RPBE//r²SCAN+rVV10 run on mono-H-terminated Si(111), one H per top-layer Si, etch step (*Si)GeCl3 + Cl(g) → *Si• + GeCl4(g) (Cl• breaking the last Ge-Si back bond, from the Ge side), surface unit cell of 1.15 nm² (remark: not checked against measurements; its electronic state is in doubt) finished: desorption energy of the gaseous product = -0.28 eV
HSE06-D3(BJ)//r²SCAN+rVV10 with a ωB97M-V cluster correction run on OH/NH-terminated β-Si3N4(0001) (6.0 OH/nm², 6.0 NH/nm²), etch step (*N)SiF3 + HF(g) → *NH + SiF4(g) (HF breaking the last Si-N back bond, with a neighbouring group of the surface as the proton's relay; once the site has reacted with 2 HF), 1.50 nm² supercell (remark: not checked against measurements; a better way to the gas may need less; the surface is metastable, as it has a lower form) finished: desorption energy of the gaseous product = 0.40 eV
ωB97M-V//r²SCAN+rVV10 with a CCSD(T) cluster correction run on amorphous SiO2 with 4.1 OH per nm², etch step (*O)2Si(OH)2 + HF(g) + H2O(g) → (*O)SiF(OH)2 + *OH + H2O(g) (HF breaking the Si-O back bond, with H2O as the proton's relay), at a site where one Si atom starts bonded to O at 1.60, O at 1.63, O at 1.64, O at 1.64 Å, 1.45 nm² cell (remark: not checked against measurements; a better way to the gas may need less; one patch of a glass that a learned potential made; one site of one small amorphous model; the surface is metastable, as it has a lower form) finished: desorption energy of the gaseous product = 0.60 eV